DFT (r2SCAN) predicts that Pb3STe2 in C2/m has a V/N of 32.1 Å³/atom.
r2SCAN+rVV10 predicts that Zn substituting for Fe in La2FeAlO6 in I4/m (1 in 4) (remark: not the ground state) has a net magnetic moment of the simulation cell (spin only) of 14 Bohr magnetons and a largest local spin magnetic moment μ_spin of 4.000 Bohr magnetons.